Computed values

(101)-oriented alpha-cristobalite SiO₂ with 4.9 Q3 Si-OH surface sites per nm², band of the antisymmetric deformation of CH3 bonded to O (4 modes per cell) at the reacting site after the step O-Hf(OMe)3* + H2O → O-Hf(OH)(OMe)2* + MeOH (earlier: Hf(OMe)4 monomer binds at O-H and loses OMe as MeOH), cell covering 1.6 square nanometres by PBEsol (remark: such values missed their lab check in r2SCAN+rVV10; the product may have lower forms) -> harmonic wavenumber (intensity-weighted mean) 1423 cm-1